Computed values

Ca(H2SO4)2(HSO4)2 [P-1] | r²SCAN+rVV10 | enthalpy of formation: -1.50 eV per atom
La3Au3Bi4 [I-43d] | r²SCAN+rVV10 with HSE06 band edges | p-type doping limit above the VBM: -0.37 eV | n-type Fermi-level limit below the conduction band edge: -0.31 eV
Zr10Si7 (10-11) surface [P-31m], outermost layer Zr, subsurface Si | DFT-r2SCAN | tensile surface stress τ averaged over in-plane directions: 2.4 N/m
GaF3 [R-3c], Ge_Ga defect | r²SCAN with HSE06 band edges | zero-phonon line for hole capture in charge state -1: 6.27 eV | Franck–Condon shift for hole capture at charge -1: 2.02 eV | average vibrational quantum for hole capture by a center of charge -1: 55 meV | S (Huang–Rhys, lower bound) for h⁺ capture at q = -1: 36.6 | classical barrier ΔEb for non-radiative hole capture in the -1 charge state: 2.24 eV | emission peak energy for radiative hole capture in charge state -1: 4.25 eV